Simulation summary

Si, complex formed by the C interstitial and substitutional Pt, charge +1, spin 1/2, about Cs symmetry, nucleus: Si with 4 Si at 2.34 to 2.37 Å, 3.43 Å from the atom with the most spin, mean of 2 alike
functional: r2SCAN on HSE06 geometries
remark: the isotropic part lacks core polarization
²⁹Si isotropic hf coupling (A<sub>xx</sub> + A<sub>yy</sub> + A<sub>zz</sub>)/3: -25.3 MHz
²⁹Si dipolar hyperfine coupling T (A∥ = a<sub>iso</sub> + 2T): -3.66 MHz